Calculated properties

formula	symmetry	theory	calculated E_gap with SO coupling [eV]
LiEuSb	Pnma	r2SCAN+rVV10	0.00
RhAuBi4	P4/mmm	r2SCAN+rVV10	0.00
Sc4PtAu2Zn	R-3m	DFT-r2SCAN	0.00
AgAu2Sn3	Pnma	DFT-r2SCAN	0.00
Fe2CoIr9	P4/mmm	DFT-r2SCAN	0.00
BaCaPt2Sn2	P-3m1	DFT-r2SCAN	0.00
Sr3Pt5In6	Pmmn	DFT-r2SCAN	0.00
LaIrGe2	Cmcm	DFT-r2SCAN	0.00
LaAuSn2	P21/m	DFT-r2SCAN	0.00
GaSbTe2	R-3m	DFT-HSE06	0.00
Pd3PtIn2Te6	P-3m1	DFT-HSE06	0.00
Sc6SnSe3S2	C2/m	DFT-r2SCAN	0.00